Calculated properties

[HSE06] α-quartz SiO2 (space group P3221), Sn on Si's site next to a vacancy of O, charge -1, spin 1/2, about C1 symmetry, nucleus: O with 2 Si at 1.61 to 1.62 Å, 3.35 Å from the atom with the most spin: integrated p spin density inside the atomic PAW sphere = 0.005 electrons